DFT results

Within LDA (VWN), AlGa3P2N2 (I4/mmm) is found to have an electronic density of states near the Fermi level (within about 0.4 eV) of 0.344 states/eV per atom. CsNaMg₂P₂ (P4mm) was studied in PET-OMat-S (machine-learned potential), where its frequency of the lowest Γ-point optical mode (negative values denote imaginary frequencies) equals 59.04 cm⁻¹, its mean phonon thermal conductivity κph at a temperature of 300 K equals 1.300 W/(m·K), its 300 K lattice thermal conductivity (LTC) transverse to the c axis equals 1.741 W/(m·K), its lattice contribution to the c-axis thermal conductivity at room temperature equals 0.419 W/(m·K) and its orientation-averaged phonon thermal conductivity at room temperature for isotopically pure material equals 1.308 W/(m·K). Within PET-MAD-S 1.6+D3(BJ) (machine-learned potential), Ga₆AsP₃Sb₂ (P1) is found to have a shear modulus (VRH average) of 40.90 GPa, a VRH Young's modulus of 101.9 GPa, a Voigt-Reuss-Hill Poisson ratio ν_VRH of 0.246, a HV (empirical estimate) of 6.176 GPa, a polycrystalline longitudinal sound velocity of 4.916 km s⁻¹ and a vt (polycrystal) of 2.854 km s⁻¹. Sc₅Co₄Ni (P4/mmm) (+2.4% [100] uniaxial strain, lateral dimensions fixed) was studied in HSE06, where its computed energy gap equals 0.00 eV. Within r2SCAN, TiGaSi (Cmcm) (+1.6% [010] uniaxial strain, lateral dimensions fixed) is found to have a computed energy gap of 0.00 eV. Within MACE-MPA-0 (machine-learned potential), TiCo₂In (Fm-3m) is found to have a mean atomic volume of 14.0 Å^3/atom. Within TASK, B₂AlInPAs₃ (Cm) is found to have a harmonic average of the effective mass of holes over crystal directions of 0.258 m₀. BaMg₂P₂ (Fddd) was studied in PBEsol, where its ΔEf equals -0.90 eV atom⁻¹. Within SCAN+rVV10, ordered In₀.₅Al₀.₅Se (C2/c) (remark: doubtful: it includes the strain energy of another functional's geometry) is found to have a ΔEf of -0.76 eV atom⁻¹. Hf₂PdN (R-3m) was studied in r²SCAN+rVV10, where its mean atomic volume equals 15.0 Å^3/atom. Na3N (Pm-3m) was studied in LDA, where its frequency of the lowest Γ-point optical mode (negative values denote imaginary frequencies) equals 100.4 cm⁻¹. Within HSE06, AlBN2 (Pm) (+0.75% biaxial strain in the (100) plane) is found to have a computed lowest direct band-gap energy E_dir of 4.504 eV.